First-principles data

Crystal; Case; Theory; Remark; KIE (k_H/k_D) of the reverse reaction at 125 °C; KIE (k_H/k_D) of the reverse reaction at 400 °C
unsaturated bond on a Si atom bonded to three O atoms, close to the interface of SiO2 on Si(110); 4.3 Å into the amorphous SiO2 from interface 2, total charge 0, reaction: Si• + NH3 → Si-NH2 + H; r2SCAN + harmonic transition-state theory; "one path at one site in one model; the bonds that change differ from those named; only H's modes are counted; no tunnelling; not checked against measurements"; 1.2; 1.3